Calculated properties

transition-state theory on optB88-vdW//r2SCAN+rVV10 (no better than guessing on published processes) predicts that the initial uptake of ZrCl4 after the inhibitor (dimethylamino)trimethylsilane (100 Pa; a full layer wherever it stays) on bare TiN(100) versus amorphous SiO2 with 4.1 OH per nm² (precursor at 10 Pa) (remark: r2SCAN+rVV10 missed its lab check on sticking probabilities; first steps on ideal surfaces, not a film's selectivity; one patch of a glass that a learned potential made; the slab has a lower form; this approach missed its lab check on selectivity; uptake on SiO2 may be too high; uptake on TiN(100) may be too high) has an orders of magnitude in uptake-rate ratio, TiN(100) over SiO₂, at 150 °C of 11.9 and an orders of magnitude in uptake-rate ratio, TiN(100) over SiO₂, at 250 °C of 10.7.